DFT-r2SCAN predicts that V6Mo5Pd in Immm, #71 has an unscreened Drude plasma energy of 4.40 eV, a minimum unscreened plasma energy over polarizations of 4.17 eV, a lowest plasmon energy of 10.96 eV, a −Re(ε)/Im(ε) at a wavelength of 633 nm of 0.23, a solar absorptance of an opaque sample of 32 % and a light transmittance τv of a 10 nm layer of 15 %.
r2SCAN+rVV10 predicts that Ba2ZnSnN in P21/m has a ⟨q_Bader⟩(Ba) of 1.30 e, a ⟨q_Bader⟩(Zn) of 0.09 e, a ⟨q_Bader⟩(Sn) of -1.01 e and a ⟨q_Bader⟩(N) of -1.68 e.
DFT-r2SCAN predicts that ordered Sr2.5Ca0.5Mg2 in P4/mmm, #123 has a bulk elastic modulus of 19 GPa.
DFT-r2SCAN gives ordered Mg0.5Zn2.5Pt in Immm, #71 a reflectivity at 450 nm of 55 %, a reflectivity at 550 nm of 64 %, a reflectivity at 633 nm of 69 % and a reflectivity at 650 nm of 70 %.
DFT-r2SCAN predicts that EuNi2P2 in I4/mmm, #139 has a g(EF) of 0.62 per eV per atom.
DFT-r2SCAN gives Sr2Rh5Cu5 in Pmmm, #47 a ⟨q_Bader⟩(Sr) of 1.38 e, a ⟨q_Bader⟩(Rh) of -0.50 e and a ⟨q_Bader⟩(Cu) of -0.05 e.
r2SCAN+rVV10 gives AlPS4 (aluminium thiophosphate) in I222, #23 an average Bader volume of Al of 5.2 Å^3, an average Bader volume of P of 10.5 Å^3 and an average Bader volume of S of 32.7 Å^3.
DFT-r2SCAN gives Hf5Si4 in P63/mcm, #193 an ε′(633 nm) of 5.4 and an imaginary permittivity ε″ at 633 nm of 22.